formula, symmetry, observed, functional, result
AlZr3O, "Cmcm, no. 63", -, DFT (r2SCAN), ρ(300 K) 38 μΩ·cm
ZnPdSc, "Cmcm, no. 63", -, DFT (r2SCAN), "fraction of the positive contribution to thermal expansion canceled by modes with negative Grüneisen parameters at 300 K (r2SCAN) 1 %; mean linear thermal expansion coefficient at 300 K within the full quasi-harmonic approximation (r2SCAN) 12.7 ppm/K; absolute deviation of the average CLTE at 300 K from 21 × 10⁻⁶/K, calculated with r²SCAN 9.1 ppm/K"
ScV2O6, Cm, -, r2SCANh, formation enthalpy -3.0 eV/atom
Mg2OS, "Pmmn, no. 59", -, DD-r2SCANH, "DD-r²SCANH direct–fundamental gap difference E_g,dir − E_g 0.01 eV"
Ni3(AsO4)2, Cmce, Ni3(AsO4)2 (phase not stated): formation enthalpy = -1849.3 kJ/mol (298.15 K), r2SCAN+U+rVV10, formation enthalpy -1.4 eV/atom
Os4Sc3Pa, "P4/mmm, no. 123", -, DFT (r2SCAN), mass density 13.38 g cm⁻³; formation energy with respect to competing phases -2 meV atom⁻¹; energy of cohesion 6.86 eV/atom; DOS at the Fermi level 0.32 per eV per atom
Sn2Ni2Sr, "P4/nmm, no. 129", -, r2SCAN+rVV10, formation enthalpy -0.4 eV/atom
B2 CoFe, -, "ordered moment = 2.9 μB (for Fe, ordered alloy, neutron diffraction and magnetometer), saturation magnetisation = 2.433 T (wairauite)", revTPSS, largest atom-resolved magnetic moment 2.83 Bohr magnetons; saturation magnetisation μ_0M_s 2.42 T; magnitude of the spin polarisation of the Fermi-level density of states 53 %; magnetic energy difference ΔE = E_other − E_FM (lowest-energy other order) 226 meV per magnetic atom
HgPd3Sr4, "Pmm2, no. 25", -, "the Boltzmann equation for a metal (on r2SCAN's electron-phonon coupling, with PBEsol's spin-orbit correction)", "r2SCAN electron mean free path at 300 K, including any spin-orbit correction 12.6 nm; phonon contribution to the electrical resistivity at 300 K at the r2SCAN level, with any spin-orbit coupling (SOC) correction included 27.10 μΩ·cm; r2SCAN resistivity of a square wire of width 8 nm at 300 K, including any spin-orbit correction 36.5 μΩ·cm; electron Drude lifetime τ_D at T = 300 K from r2SCAN, with spin–orbit correction if any 20.4 fs; resistivity anisotropy ρ_max/ρ_min 2.01; minimum eigenvalue of the electron-phonon resistivity tensor ρ_e-ph at 300 K 19.64 μΩ·cm"
SnPb3O8, "Immm, no. 71", -, DFT (r2SCAN), "phonon mean free path at 50% cumulative lattice thermal conductivity at 300 K (BTE, r2SCAN) 39.3 nm; Γ_4ph/Γ_total of heat-carrying phonons at 300 K (r2SCAN, BTE) 8.3 %"
A15 V3Sb, -, -, DFT (r2SCAN), magnetic moment per atom 0.0 μ_B/atom
Be2PbK2F8, "R-3m, no. 166", -, hybrid DFT (HSE06), theoretical minimum direct energy gap 7.22 eV